Simulation summary

inward diffusion of O at the Ru(0001) surface, the most weakly bound atom of an adsorbed layer of 10.5 O atoms/nm² (6 per cell), with the others left on the surface, from its most stable site on the surface to that up to 2.15 Å deep / RPBE on rescaled rev-vdW-DF2 geometries (remark: not checked against measurements) / overall electronic energy barrier (w/o ZPVE) 3.88 eV
pristine NiSi(010) in the Pnma setting with b as the smallest lattice parameter, surface Ni atom (bonded to H and 5 Si, and to Si of the adsorbate; 0.1 Å above the adsorbate-free surface's top heavy atom) beside intact adsorbed SiH2(NHtBu)2, adsorption density 0.44 nm⁻² / r2SCAN ΔSCF on r2SCAN+rVV10 geometries (remark: its lab check passed, but had no case like this; the thin slab distorts; the surface is metastable, as it has a lower form) / ΔBE(Ni 2p3/2) vs. the substrate peak -0.28 eV / Ni 2p3/2 XPS shift due to initial-state effects, measured from the substrate's own peak -0.11 eV / Ni 2p3/2 final-state shift vs. the substrate line -0.17 eV
amorphous ternary oxide containing indium and gallium in a mole ratio of 2 to 1, O atom (bonded to 2 In and 1 Ga at 1.86 to 2.17 Å), sample 3, generated by quenching, no defect introduced / r2SCAN with semicore states (remark: such values missed their lab check; a learned potential made the glass) / ¹⁷O QCC (C_Q) -4.42 MHz
Ti3SiC2 in P63/mmc, Fe migration by the interstitial mechanism / PBEsol on r2SCAN geometries (remark: not checked against measurements) / activation energy for migration within the (001) plane 0.58 eV / upper-bound activation energy for migration in three dimensions 5.65 eV / dissolution energy of Fe at the rate-limiting saddle point (reference: bulk iron) 1.47 eV
wurtzite AlN in P63mc, Ti on Al's site next to interstitial H, charge -1, spin 1/2, about Cs symmetry / PBEsol on HSE06 geometries / net unpaired spin on all aluminum atoms combined 0.09 electrons / net unpaired spin on all hydrogen atoms combined 0.05 electrons / net unpaired spin on all nitrogen atoms combined 0.11 electrons / net unpaired spin on all titanium atoms combined 0.75 electrons
gas-phase protolysis Pt(acac)2 + (CH3)3CNH2 → Pt((CH3)3CNH)(acac) + Hacac, Hacac: acetylacetone (enol), acac: acetylacetonate / transition-state theory with Eckart tunneling on r2SCAN-D4//ωB97X-D3(BJ) (remark: the same calculation in ωB97M-V missed its lab check on rates) / log10 k at 100 °C (high-pressure limit, k in cm³ molecule⁻¹ s⁻¹) -27.0 / log10 k at 200 °C (high-pressure limit, k in cm³ molecule⁻¹ s⁻¹) -24.0 / log10 k at 300 °C (high-pressure limit, k in cm³ molecule⁻¹ s⁻¹) -22.5 / log10 k at 400 °C (high-pressure limit, k in cm³ molecule⁻¹ s⁻¹) -21.4
SiO₂(101) (α-cristobalite, 4.9 single silanols/nm²), reaction O-SnMe(NMe2)2* + NH3 → O-SnMe(NH2)(NMe2)* + HNMe2 (co-reactant's ligand exchange; following O-H* + SnMe(NMe2)3 → O-SnMe(NMe2)2* + HNMe2; the grafted Sn is bonded to one O of the surface), A_cell = 1.63 nm² / HSE06-D3(BJ)//r2SCAN+rVV10 (remark: not checked against measurements) / energy change on reactant adsorption (adsorbed minus separated) -0.65 eV / reaction energy from separated reactants to separated products -0.01 eV / reaction energy at the best site found, after byproduct desorption and relative to the separated reactants -0.08 eV / reaction energy ΔE_r before product desorption, referenced to the separated reactants -0.84 eV / gaseous product desorption energy 0.83 eV
c-boron nitride, vacancy-Mg pair (V_{B}–Mg_{B}), charge -1, spin 1/2, about C1 symmetry, nucleus: Mg with 4 N at 1.86 to 1.97 Å, part of the defect, 2.81 Å from the atom with the most spin / r2SCAN on HSE06 geometries (remark: the ground state is unsure; the isotropic part lacks core polarization) / isotropic hyperfine constant a(²⁵Mg) -0.05 MHz / anisotropic ²⁵Mg hyperfine coupling constant b (A∥ = a + 2b) -0.11 MHz
gas-phase ion-pair formation e⁻ + Cu(acac)(PMe3) → Cu(PMe3)⁺ + acac⁻ + e⁻, acac: acetylacetonato / B2GP-PLYP-D3(BJ)//ωB97X-D3(BJ) (remark: not checked against measurements) / thermochemical onset at 0 K 6.85 eV
Si(111), with one H on each top Si atom, then modified (added HCl: 2.6 per nm²), recoil ejection of Si from the surface, kick along the outward normal to the Si atom and not to its ligands, which has 1 Si-Si and 3 Si-Cl bonds to the surface or its ligands and lies 0.82 Å below the highest atom, 1.15 nm² cell at 0 K, one trajectory after a recoil of 4.707 eV, the departing fragment being the kicked atoms with any ligands that hung on them, less any that have broken away / r2SCAN molecular dynamics / F_restore on the departing fragment, t = 49.21 fs -0.03 eV/Å
amorphous HfAl2O5, reaction Al-O + HCl → Al-Cl + H-O of one molecule with one Al-O bond, at one 1.85 Å bond picked as typical, with the attacked Al bonded to 4 O, and the leaving O to 3 Al at angles of 119° and 121° to the bond / PBE0-D3(BJ) on r2SCAN+rVV10 geometries (remark: a learned potential made the glass) / computed zone-center band gap of the bare supercell before adding the molecule 6.43 eV
α-aluminum oxide in No. 167, H-Zn pair (Hᵢ–Zn_{Al}), net magnetization 0 μB (q = 0), 1 μB (q = -1), metastable geometry for q = -1 / DFT-r2SCAN (remark: one charge is never the lowest (negative U); from an extrapolated curve; such values missed their lab check) / relaxation energy in charge state -1, from the equilibrium geometry of charge state 0 3.96 eV
silylation channel of the gas-phase Ga(CH₃)₃ + Si₂Cl₆ reaction leading to Ga(SiCl₃)(CH₃)₂ + SiCl₃CH₃ / ωB97X-D3(BJ) / d(Ga-C) for the reacting bond of reactant 1 1.97 Å / BO_Mayer(Ga–C) of the reacting bond in reactant 1 1.03 / Hirshfeld stockholder charge of the first reactant's gallium atom 0.52 e / second-reactant Si-Si bond length for the bond that reacts 2.31 Å / Mayer bond index of the reacting Si–Si bond of the second reactant 0.90 / net atomic charge of the reacting Si in reactant 2 by Hirshfeld partitioning 0.24 e
interstitial O in amorphous In-Ga-Zn oxide (In:Ga:Zn = 3:2:1), mean over sites / DD-PBE0 (remark: a learned potential made the glass; not checked against measurements; it may sooner change its charge at some sites; a lower hop is often missed) / lowest single-hop barrier (charge -2, the spare oxide ion moves on) 0.79 eV
amorphous InGaZnO₄ (quenching rate = 270 K/ps) with one O atom replaced by F, site average, E_F at the conduction-band edge, referenced to ½F₂ and ½O₂ / HISS (remark: a learned potential made the glass; not checked against measurements) / defect formation energy, q = +1 -0.43 eV
Si0.5Ge0.5(100)-(2×1), with one H on each dimer atom, etch step (*Si)Ge(OH)3 + H2O(g) → *SiH + Ge(OH)4(g) (H2O breaking the last Ge-Si back bond; once the site has reacted with 2 H2O), at the Ge that starts bonded to O at 1.78, O at 1.79, O at 1.80 and Si at 2.39 Å, whose 2.39 Å bond breaks, 1.22 nm² cell / r2SCAN+rVV10 (remark: one random arrangement of the alloy) / Si-H distance at the transition state (a bond that the reaction forms) 2.10 Å / scissile O–H bond length in the transition structure 1.05 Å / scissile Ge–Si bond length in the transition structure 3.47 Å / TS imag. freq. (lower limit) 221 cm-1
wurtzite polymorph of ZnO with S substituting for 2.08 of every 100 anions, σ = 0, Zn₄₈O₄₇S cell, uniform +P → layered hexagonal → −P switching / r2SCAN+rVV10 (remark: this method missed its lab check; real films switch at far lower fields) / intrinsic E_c from the steepest slope of the path (forward) 18.6 MV/cm / intrinsic coercive field from max. dE/dP along the path, backward switching 18.7 MV/cm
amorphous ternary oxide containing gallium and zinc in a mole ratio of 1 to 1, Ga atom (bonded to 4 O; 2.74 Å from the defect) at an O vacancy holding two H (charge +2; as one H on metal and a hydroxyl; the missing O was bonded to 2 Ga and 1 Zn; nearest metals Ga at 1.8 Å, Zn at 2.2 Å, Ga at 2.9 Å, Zn at 3.1 Å and Ga at 3.2 Å) / DFT-r2SCAN (remark: not checked against measurements; a learned potential made the glass; without the cell's charged background, about 0.2 eV higher per unit of positive charge; with the core hole its sign may differ) / initial-state contribution to the Ga 1s binding energy shift from the average over Ga atoms in the defect-free film 0.82 eV / ΔE_B(Ga 1s, initial state) with respect to the same site in the defect-free cell 0.14 eV
CoSi2 in Fm-3m, fluorite-type structure, in shear on (111) along [11-2], other stresses relaxed / DFT-r2SCAN (remark: past the first instability in r2SCAN) / volume strain ε_V under 21% applied shear strain 1.8 % / volume strain ε_V under 24.5% applied shear strain 2.4 % / volume strain ε_V under 28% applied shear strain 3.1 % / volume strain ε_V under 31.5% applied shear strain 4.2 % / volume strain ε_V under 33.2% applied shear strain 4.9 % / volume strain ε_V under 35% applied shear strain 5.7 %
gas-phase abstraction SiH(N(CH3)2)3 + F → SiH(N(CH2)(CH3))(N(CH3)2)2 + HF / ωB97M-V//ωB97X-D3(BJ) / enthalpy of reaction at 298 K -182.1 kJ mol⁻¹ / reaction Gibbs free energy (T = 100 °C, p = 1 bar) -192.6 kJ mol⁻¹ / reaction Gibbs free energy (T = 200 °C, p = 1 bar) -195.8 kJ mol⁻¹ / reaction Gibbs free energy (T = 300 °C, p = 1 bar) -199.1 kJ mol⁻¹ / reaction Gibbs free energy (T = 400 °C, p = 1 bar) -202.4 kJ mol⁻¹
In₂O₃ (amorphous), reaction In-O + HCl → In-Cl + H-O of one molecule with one In-O bond, attack at In 5-fold coordinated by O, leaving O 3-fold coordinated by In at 91° and 119° to the reacting bond, one 2.02 Å bond chosen for low product energy / r2SCAN+rVV10 (remark: this method missed its lab check on reaction energies; a learned potential made the glass; other bonds change too; the search is unsure in glasses with a metal; the molecule falls apart with no barrier; the attacked bond doesn't fully break) / reaction free energy ΔG (T = 25 °C, p = 1 bar for each gas) -0.04 eV / reaction free energy ΔG (T = 400 °C, p = 1 bar for each gas) 0.59 eV / reaction free energy ΔG (T = 900 °C, p = 1 bar for each gas) 1.40 eV
lone Co adatom on the Cr-alloyed Cu(100) surface, with Cr in 25% of top-layer sites / DFT-PBEsol (remark: the added element's arrangement is assumed) / nearest Cu neighbor distance in the transition-state geometry of the most favorable hop 2.24 Å / height above the topmost atom of the clean surface at the saddle point of the lowest-barrier hop 1.49 Å / Bader charge at the saddle point for the most favorable hop 0.00 e / magnitude of the adatom's Hirshfeld magnetic moment (spin only) at the easiest hop's transition state 1.92 Bohr magnetons
atomic H adsorbed on Si-terminated IrSi(011) (axes b < a < c) precovered with 8.9 Cl per nm², 1.57 nm² cell / rev-vdW-DF2 / shortest H-Ir distance (adsorbate H, surface Ir) 1.60 Å
Pt substituting for Ni in amorphous Ni₅₀Ta₅₀, averaged over sites / RPBE on r2SCAN geometries (remark: not checked against measurements; a learned potential made the glass; only 2 sites gave a value) / substitution energy relative to bulk Pt and bulk Ni -0.57 eV